| compound | space group | system | experimental value | method | remark | result |
|---|---|---|---|---|---|---|
| Co8Mn3AlGa4 | Pm-3m | - | - | DFT (r2SCAN) | - | D(E) averaged from about 0.4 eV below to about 0.4 eV above E_F 0.766 states/eV per atom; spin polarization around the Fermi energy 6.01 %; highest spin moment of any atom 3.095 μB |
| AgCu₂Al₄ | R3̄m, #166 | P = 8 GPa | - | DFT (r2SCAN) | - | D(E) averaged from about 0.2 eV below to about 0.2 eV above E_F 0.254 states/eV per atom |
| LaCdIn | P6₃mc, #186 | - | - | DFT (r2SCAN) | - | theoretical density 7.204 g cm⁻³; mean nearest-neighbour distance 3.059 Å; unit-cell parameter a 4.963 Å; length of lattice vector c 7.911 Å; average distance from the Cd site to its 10 nearest neighbors 3.308 Å |
| CrZn₁₂ | Im3̄, #204 | cell parameters taken from CrAl₁₂ | - | DFT (r2SCAN) | - | net magnetization 0.3 μ_B/atom |
| Fe₅Pt₄Pd | Pmmm, #47 | P = 12 GPa | - | DFT (PBEsol) | - | D(E) averaged from about 0.2 eV below to about 0.2 eV above E_F 0.633 states/eV per atom; spin polarization around the Fermi energy -30.88 %; highest spin moment of any atom 2.804 μB |
| Ti₃C₂ | P3̄m1, #164 | - | - | hybrid DFT (HSE06) | - | D(E) averaged from about 0.2 eV below to about 0.2 eV above E_F 0.508 states/eV per atom; VRH shear modulus G 53.98 GPa; E_VRH 146.5 GPa; C11 385.0 GPa; C12 127.5 GPa; C13 69.90 GPa |
| Mg₂TiVIr₂Zn₂ | P4̄m2, #115 | - | - | rev-vdW-DF2 | - | atomic volume 15 A^3/atom |
| Zr₂Ta₃NbN₂ | P4mm, #99 | - | - | N12 | doubtful: it includes the strain energy of another functional's geometry | ΔH_f -0.8 eV per atom |
| ordered Mg₂Ga₀.₅In₂.₅ | P4/mmm, #123 | - | - | SevenNet-0 (machine-learned potential) | - | min. optical phonon freq. at Γ (imag. as negative) 14.35 cm^-1 |
| Co₂NiGa₃ | P4/mmm, #123 | - | - | MACE-MPA-0 (machine-learned potential) | doubtful: it relaxed to a cell whose proportions differ from the given one's by over 8% | atomic volume 12 A^3/atom |
| ordered WSe₁.₂Te₀.₈ | P3̄m1, #164 | - | - | rVV10 | - | atomic volume 24 A^3/atom |
| PbZn₃S₂Se₂ | Pmm2, #25 | - | - | DFT (PBEsol) | - | atomic volume 24 A^3/atom |
| Ba₂UZnO₆ | Fm3̄m, #225 | ε_biax = +4.5% in the (001) plane, all other strains zero | - | hybrid DFT (HSE06) | - | calculated minimum direct band gap 3.617 eV |
| In₃GaP₃Bi | Cm, #8 | - | - | DFT (r2SCAN) | - | average distance from the Bi site to its 4 nearest neighbors 2.811 Å |
| MgZnGa4O8 | Amm2 | on the lattice of MgZnAl4O8 | unstrained Zn0.5Mg0.5Ga2O4 (alloy, spinel, Fd-3m): refractive index 2.013 (single crystal, at 300 nm, ellipsometry) | DFT (PBEsol) | - | E_onset (α = 10 μm⁻¹) 4.804 eV; reflectance (589 nm) 12.38 %; 589 nm refractive index 2.086; k (589 nm) 0.000; 193 nm refractive index 2.440; k (193 nm) 0.376 |
| pyrite-type stannic oxide | Pa3̄, #205 | +1.12% [110]/[001] shear strain | SnO2 (P42/mnm): band gap 3.5 eV (n-type electrode) | AM05 | - | calculated minimum direct band gap 0.824 eV |
| C₂N₂S₂Se | Pnma, #62 | (001) in-plane biaxial strain of +3.6% | - | HISS | - | calculated E_gap 3.7 eV |
| FeBiO₄ | I4₁/a, #88 | P = 6 GPa | - | HSE12 | doubtful: the result may owe much to the strain of another method's geometry | highest spin moment of any atom 3.167 μB |
| N (nitrogen) | P1̄, #2 | - | - | rev-vdW-DF2 | - | atomic volume 20 A^3/atom |
| Lu₂PN₂ | I4/mmm, #139 | - | - | hybrid DFT (HSE06) | - | atomic volume 16 A^3/atom |
| LiH₃NBr | P2₁, #4 | - | - | DFT (PBEsol) | - | ΔH_f -0.9 eV per atom |
| Sb₄TeSe₃Cl₄ | P3m1, #156 | - | - | DFT (LDA) | - | directionally averaged hole effective mass (harmonic mean) 0.489 m_0 |
| AgNi₂VS₄ | P4̄2m, #111 | - | - | PET-OMat-S (machine-learned potential) | - | atomic volume 21 A^3/atom |
| HfZr2S6 | C2/m | - | - | r2SCAN+D3(BJ) | - | calculated minimum direct band gap 1.279 eV |